| compound | system | functional | remark | average polar displacement of Ti along a [Å] | mean Ti polar displacement along the b axis [Å] | mean polar off-centring of titanium along the c axis [Å] |
|---|---|---|---|---|---|---|
| perovskite CaTiO₃ with 1 Bi and 1 K co-substituted on the Ca site in 8 formula units | Pm-symmetry configuration, lowest in energy of those found, stress σ = 0, pseudocubic directions with c ≥ b ≥ a | DFT (PBEsol) | not checked against measurements; the perovskite cell's tilts and polarity may come from its cation order; functionals give different space groups; includes local shifts around the defects | 0.000 | 0.050 | 0.185 |
| rutile TiO2 with 3 Ta for Ti and 1 Li for Ti in 16 formula units | lowest arrangement found, stress-free, space group Cm, the ideal rutile cell's axes a ≤ b | DFT-LDA | not checked against measurements; the rutile cell can't hold a distortion that may lower it; functionals disagree on how polar it is; undoped rutile TiO2 comes out much too soft; includes local shifts around the defects | 0.008 | 0.008 | 0.010 |
| BaTiO₃ (perovskite, 8 f.u. cell, 1 Nb in place of Ti, 1 N in place of O) | minimum-energy configuration among those sampled, fully optimized, Cm symmetry, a ≤ b ≤ c in pseudocubic notation | DFT (PBEsol) | not checked against measurements; includes local shifts around the defects | 0.084 | 0.084 | 0.144 |
| perovskite polymorph of PbTiO₃ | film with -2% biaxial strain in the (110) plane, Pm symmetry, pseudocubic frame with a ≤ b | DFT-LDA | not checked against measurements; one mode may be slightly unstable | 0.138 | 0.178 | 0.000 |
| TiO₂:La,P (rutile, 1 La_Ti + 1 P_Ti in 16 f.u.) | stress-free P1 cell, most stable atomic arrangement found, axes from the ideal rutile unit cell (a ≤ b) | r²SCAN+rVV10 | not checked against measurements; the rutile cell is partly reconstructed; the rutile cell can't hold a distortion that may lower it; undoped rutile TiO2 comes out much too soft; includes local shifts around the defects | 0.056 | 0.076 | 0.078 |
| perovskite CaTiO₃ supercell of 8 formula units with 1 Ca replaced by Bi and another 1 by Na | Pm-symmetry configuration, lowest in energy of those found, stress σ = 0, pseudocubic directions with c ≥ b ≥ a | DFT (PBEsol) | not checked against measurements; the perovskite cell's tilts and polarity may come from its cation order; includes local shifts around the defects | 0.000 | 0.029 | 0.068 |
| perovskite-type SrTiO₃/CaTiO₃ superlattice with (110) interfaces | 3 and 1 cation planes in turn, stress-free, space group Pnc2, pseudocubic axes a ≤ b | r²SCAN+rVV10 | not checked against measurements; omits the quantum motion that keeps real SrTiO3 non-polar | 0.000 | 0.000 | 0.097 |
| rutile-based superlattice of TiO₂ and ZrO₂ layered parallel to the (101) plane | 1/3 cation-layer stacking, stress-free Pc structure, axes of the ideal rutile cell | DFT (PBEsol) | not checked against measurements; undoped rutile TiO2 comes out much too soft | 0.160 | 0.000 | 0.079 |
| rutile TiO₂ with 1 Ti replaced by Bi and 1 O by F in a supercell of 16 formula units | most stable configuration found, relaxed to zero stress, Fmm2, undistorted rutile cell axes a ≤ b | DFT-LDA | not checked against measurements; the rutile cell can't hold a distortion that may lower it; functionals disagree on whether it's polar; undoped rutile TiO2 comes out much too soft; includes local shifts around the defects | 0.029 | 0.029 | 0.000 |